Calculated properties

With DFT-r2SCAN, we obtain for B at a Si site of the [001] Σ5 (310) symmetric tilt grain boundary in C1 (CaF2-type) NiSi2 (substitutional at the most compressed Si site, one solute per 0.92 nm²) (remark: not checked against measurements) an energy of the segregated solute minus that of the solute on a substitutional site in bulk NiSi2 of 0.00 eV.
With DFT-r2SCAN, we obtain for Ni substituting for Si at the coincidence interface of Si-terminated NiSi2(111) with Ti-terminated TiN(111) (antisite replacing Si, d = 2.6 Å from the interface plane, antisite density 1/0.88 nm⁻², coincidence cell 7:12, twist 10.9°, ε(TiN) = -2.8%, -2.8%) (remark: not checked against measurements; an idealized interface, with no sites tried inside the TiN) an energy of the segregated solute minus that of the solute on a substitutional site in bulk NiSi2 of 0.35 eV.